Calculated properties

| compound | symmetry | case | functional | result |
|---|---|---|---|---|
| CrW3B4 | P1 | boron-site selenium (site 4 of 4), 1 in every 16 substituted | r2SCAN | a 3.112 angstrom; cell parameter along the b axis 3.136 angstrom; cell length c 8.652 angstrom; ⟨d⟩ from the doped site to its 2 NNs 2.177 angstrom; relative variation of the volume per atom 3.502 % |
| Ta5S8 | C2/m | - | r²SCAN+D3(BJ) | a 25.41 angstrom; cell parameter along the b axis 3.253 angstrom; cell length c 5.745 angstrom; crystal density 8.305 g/cm^3; mean nearest-neighbor separation 2.448 angstrom; cell angle beta (conventional cell) 102.1 deg |
| AlFe2Mn | I4/mmm | iron-site copper, 1 in every 16 substituted | PBEsol | a 3.968 angstrom; cell length c 5.610 angstrom; ⟨d⟩ from the doped site to its 8 NNs 2.450 angstrom; relative variation of the volume per atom 0.828 % |
| La3Pd4Zn4 | C2/m | Li substituting for Pd (next to 3 La and 6 Zn), 1 in 12 | r2SCAN | a 8.520 angstrom; cell parameter along the b axis 14.47 angstrom; cell length c 4.220 angstrom; ⟨d⟩ from the doped site to its 9 NNs 2.858 angstrom; relative variation of the volume per atom 0.331 % |